Simulation summary

## a free-standing (001) film of 6 cation layers cut from monoclinic (P21/c) ZrO2, 2×1 cell, bare, doped with 1 La for Zr and 1 F for O per 54 Å² cell, dopants in the outermost cation layer
r²SCAN on r²SCAN+rVV10 geometries results
remark: not checked against measurements
La solution energy with hexagonal La2O3 and HF as sources and monoclinic ZrO2 and H2O as sinks: -2.530 eV per La
change in vacuum-level offset upon doping (face nearer the dopants minus far face): -1.46 eV

## HCOOH* + Cl* → HCOO* + HCl* on Rh(211) (5.6 Cl/nm² precoverage), surface cell area 1.07 nm²
RPBE//rev-vdW-DF2 results
remark: the saddle has no imaginary mode on a rigid slab
activation barrier with respect to the separately adsorbed reactants: 0.70 eV
activation energy of the reverse reaction from the separately adsorbed products: 0.09 eV
ΔETS relative to the clean surface (gas-phase reference for both): 1.53 eV

## zinc blende GaN with Be on 4.17% of the cation sites and Sn on 4.17% of the cation sites, stress-free, one quasi-random Ga44Be2Sn2N48 cell
r²SCAN+rVV10 results
remark: not checked against measurements
ΔE relative to wurtzite: 20.9 meV per formula unit

## perovskite LaLuO3, (111) film at -2% biaxial strain, space group P21/c, pseudocubic axes a ≤ b ≤ c, single domain at 0 K and fixed strain
GGA-PBEsol results
remark: not checked against measurements
large-signal out-of-plane permittivity over ±1 MV/cm: 30.6
out-of-plane ΔP at 1 MV/cm: 2.62 μC/cm2
capacitive energy density at 1 MV/cm (E ⊥ film plane): 1.32 J/cm³

## YAG (Y3Al5O12) (Ia-3d), Ag on Al's site, on the 16a site with 6 O neighbours at a mean 1.92 Å
r²SCAN results
Bader charge on Ag for defect charge state q = +2: 1.61 e
Bader charge on Ag for defect charge state q = +1: 1.46 e
Bader charge on Ag for defect charge state q = 0: 1.29 e
Bader charge on Ag for defect charge state q = -1: 1.03 e
Bader charge on Ag for defect charge state q = -2: 0.61 e

## the reaction Ru(dmbd)(CO)3* → Ru(CO)3* + dmbd* on Al-terminated RuAl(100) precovered with 6.2 CH3 per nm², 1.61 nm² cell, dmbd: 2,3-dimethylbutadiene
rev-vdW-DF2 results
remark: a lower path may have been missed; DFT didn't follow the whole path
Ru-C bond length in the transition state (breaking bond): 2.99 Å
modulus of the imaginary harmonic frequency of the transition structure on a rigid slab: 70 cm^-1
net QTAIM charge on the adsorbate in the transition state: -1.56 e
change in forward activation energy on including zero-point energy: -0.07 eV

## amorphous indium-zinc oxide (1:5 In:Zn), O atom (neighbours Zn at 1.89 Å (which has 4 O), Zn at 1.97 Å (4 O), Zn at 1.98 Å (4 O), Zn at 2.05 Å (4 O)), pristine structure from quench run 5, 1 eV line broadening, absolute energy scale set by the measured peak of ZnO
r²SCAN with a full core hole results
remark: such values missed their lab check; a learned potential made the glass
O K-edge XANES onset energy at σ = 0.25 Mb: 532.24 eV
centroid energy of the O K-edge absorption spectrum between 528 and 548 eV: 538.57 eV
energy position of peak 1 of 2 in the O K-edge X-ray absorption near-edge structure: 534.8 eV
energy of the 2nd of 2 peaks in the O K-edge XANES: 542.3 eV

## reaction Ta(N(CH3)2)5(NH)* → Ta(HN(CH3)2)(N(CH3)2)4N* on N-terminated ε-TaN(10-11)
RPBE//rev-vdW-DF2 results
remark: this method puts whole depositions too far uphill
surface reaction energy ΔE, each adsorbate in its own cell: -0.41 eV

## diamond cubic Si (Fd-3m), In on Si's site next to interstitial Cr, net spin 4 μB at charge +1 and 5 μB at charge 0
DD-r²SCAN results
ΔQ in the one-dimensional configuration coordinate diagram (+1/0): 1.53 amu^½ Å
largest shift in atomic position between the relaxed +1 and 0 charge states: 0.10 Å

## amorphous Al2O3 on single-layer WSe2, Al atom (bonded to 6 O at 1.81 to 2.08 Å; 2.0 Å from the defect's centre; 3.4 Å into the amorphous Al2O3 from the interface) at an O dangling bond (backed by one Al) (charge -1; 1.7 Å into the amorphous Al2O3 from the interface) in a stack
HSE06 on HSE06+D3(BJ) geometries results
remark: one small model of the interface; includes a wider rearrangement of the stack; a bond of the stack has broken; the defect has rebonded away from its first site
Al IAO charge (ground state): 1.29 e

## monoclinic hafnium oxide (P2_1/c), complex of a Ta atom occupying a Hf lattice site and a Sn atom occupying a Hf lattice site, charge 0, spin 1/2, about C1 symmetry, nucleus: O with 1 Ta at 2.10 Å, 2 Hf at 2.14 to 2.23 Å and 1 Sn at 2.41 Å, 2.41 Å from the atom with the most spin
HSE results
remark: this charge is never the stable one
¹⁷O Fermi contact term: -47.0 MHz
¹⁷O anisotropic hfi parameter (A∥ − a)/2: -4.14 MHz
spin-up minus spin-down electron count in the atom's Voronoi cell: 0.051 electrons
integrated s spin density inside the atomic PAW sphere: 0.005 electrons
p-orbital spin population in the atom's PAW sphere: 0.017 electrons

## interstitial O near the interface of amorphous HfO2 on amorphous In2O3, 5.0 Å into the amorphous In2O3 from interface 2, bonded to 2 In + 1 O at charge +2, bonded to 3 In at charge -2, Fermi level at the VBM of amorphous In2O3, against O2 molecules
HISS results
remark: one site in one model; the defect moves or rebonds away from this site; its depth differs with its charge; not checked against measurements
formation energy of the defect with charge q = +1: -0.92 eV